First-principles data

According to r2SCAN molecular dynamics, a recoiling Mo atom in MoS2 (2H stacking, CN = 6 (S), 150-atom cell, 0 K, cell parameters from r2SCAN+rVV10, launched in the [-1 0.5 0.5 0.29] direction, 24° off the nearest bond, miss distance 1.0 Å from the S atom 2.2 Å in front) (remark: not checked against measurements; from the kinematics of one head-on collision with a free atom) has a minimum H ion energy to give the threshold recoil (for any lasting damage) of 479 eV, a minimum He ion energy to give the threshold recoil (for any lasting damage) of 128 eV, a minimum B ion energy to give the threshold recoil (for any lasting damage) of 54.1 eV, a minimum F ion energy to give the threshold recoil (for any lasting damage) of 35.7 eV, a minimum Ar ion energy to give the threshold recoil (for any lasting damage) of 23.7 eV and a minimum As ion energy to give the threshold recoil (for any lasting damage) of 20.0 eV.